According to DD-PBE0 on HSE06 geometries, the Sr_{Hf}–Nb_{Hf} complex in monoclinic hafnium dioxide in P21/c (charge 0, spin 1/2, about C1 symmetry, nucleus: Nb with 7 O at 1.83 to 2.27 Å, part of the defect, 3.87 Å from the atom with the most spin) (remark: not checked against measurements; this charge is never the stable one) has a quadrupole coupling eQVzz/h of ⁹³Nb of 84.5 MHz.